Computed values

At the r2SCAN level, RbNaAl2Si2 [P4mm] shows a states at the Fermi level of 0.16 per eV per atom. At the r2SCAN+rVV10 level, Cs5Nb2S4Br9 [Immm] shows a quadrupole coupling size (S) of 30.9 MHz and a highest NQR line (S) of 15.6 MHz. According to r2SCAN, Sr5LaZn6 [Cmmm] has a shear modulus of 20.8 GPa, a Young's modulus of 51.1 GPa, a Poisson ratio of 0.23, a density of 4.67 g/cm³, a hydrostatic bulk modulus of 31.3 GPa and a universal anisotropy index of 0.11. At the HSE06 level, Yb2(SeO4)3 [P21/c] shows a computed least direct gap of 4.96 eV. At the r2SCAN level, Rb5NaF6 [C2/m] shows a distance to the next valence band of 0.00 eV. At the r2SCAN level, Ti3Cu2In2 [Cmmm] shows a resistivity times mean free path along worst axis of 55.0 ×10⁻¹⁶ Ω m². At the r2SCAN+rVV10 level, Th5Bi3 [P63/mcm] shows a states at the Fermi level of 1.20 per eV per atom. According to r2SCAN, Zr2TiAl3 [P63/mmc] has a unscreened plasma energy of free electrons of 2.29 eV, a least unscreened plasma energy over polarisations of 1.99 eV, a lowest plasmon of 16.35 eV, a sunlight absorbed by an opaque piece of 43 %, a daylight through a 10 nm film of 23 % and a width of hyperbolic range of 0.00 eV. According to GW (G0W0 from r2SCAN), Na6CdCl8 [Fm-3m] has a computed least direct gap of 7.29 eV, a quasiparticle weight at valence top of 0.81, a quasiparticle weight at conduction bottom of 0.86, a computed band gap with spin-orbit coupling of 7.29 eV and a computed least direct gap with spin-orbit coupling of 7.29 eV. At the r2SCAN with spin–orbit coupling level, CsHgScF6 [P312] shows a r2SCAN gap with the coupling of 3.90 eV. According to r2SCAN, MgMnS2 [R3m] has an electron effective mass of 1.50 m_e. According to r2SCAN, neptunium sesquicarbide [I-43d] has a sizes of spin moments (with spin-orbit coupling, Np) of 2.75 μB. At the r2SCAN+rVV10 shifted to the HSE06 gap level, TlScIn2Cl6 [R-3] shows a refractive index at long wavelengths of 2.05, an electronic permittivity of 4.21, a refractive index at 589 nm of 2.15, a birefringence at long wavelengths of 0.051, a birefringence at 589 nm of 0.077 and a Abbe number of 15. According to r2SCAN, ordered Ba0.5Sr0.5Si [Amm2] has a shear modulus of 26.7 GPa, a Young's modulus of 65.5 GPa, a Poisson ratio of 0.23, a density of 3.91 g/cm³, a hydrostatic bulk modulus of 39.2 GPa and a universal anisotropy index of 0.69. According to r2SCAN+rVV10, Na2TlBiI6 [R3] has a field gradient Vzz (Tl) of 2.04 ×10²¹ V/m², a field gradient's asymmetry (Tl) of 0.00, a field gradient Vzz (Bi) of -0.028 ×10²¹ V/m², a field gradient's asymmetry (Bi) of 0.00, a quadrupole coupling size (Bi) of 0.285 MHz and a highest NQR line (Bi) of 0.047 MHz. According to r2SCAN+rVV10, Rb2LaNpS4 [P2/m] has a field gradient Vzz (La) of 6.35 ×10²¹ V/m², a field gradient's asymmetry (La) of 0.17, a quadrupole coupling size (La) of 31.7 MHz and a highest NQR line (La) of 6.76 MHz. According to r2SCAN, Na2LiMnAs2 [Ibam] has a resistivity times mean free path along worst axis of 87.1 ×10⁻¹⁶ Ω m² and a spin polarisation of current of 100 %. At the r2SCAN+rVV10 level, CaZnBi2 [P4/nmm] shows a mean Bader basin volume (Ca) of 15.3 Å³, a mean Bader basin volume (Zn) of 18.6 Å³ and a mean Bader basin volume (Bi) of 37.2 Å³. According to r2SCAN, La4Zn2Ga [R-3m] has a permittivity at 633 nm (ε1) of -6.1 and a permittivity at 633 nm (ε2) of 20. At the r2SCAN level, La3Rh2Cu2Ge2Si2 [Immm] shows an elastic constant (C44) of 64.7 GPa, an elastic constant (C55) of 63.4 GPa and an elastic constant (C66) of 78.6 GPa. At the r2SCAN level, LaPtAl2Ge [I4mm] shows a nearest neighbours (Pt–Al) of 2.45 Å, a nearest neighbours (Pt–Ge) of 2.50 Å and a nearest neighbours (La–Ge) of 3.16 Å. According to r2SCAN, HfZr2Ru5Si2 [P4/mbm] has a bulk modulus of 218 GPa. At the r2SCAN level, Sc6MgPd5 [Immm] shows an interband ε2 (0.5 eV) of 93, an interband ε2 (0.75 eV) of 36, an interband ε2 (1 eV) of 20, an interband ε2 (1.25 eV) of 11, an interband ε2 (1.5 eV) of 9.1 and an interband ε2 (2 eV) of 7.1. According to r2SCAN+rVV10, C12H8Ag3N3O7 [P-1] has an elastic constant (C24) of 2.2 GPa, an elastic constant (C25) of -3.2 GPa, an elastic constant (C26) of -1.3 GPa, an elastic constant (C34) of -6.8 GPa, an elastic constant (C35) of -17.9 GPa and an elastic constant (C36) of -2.5 GPa.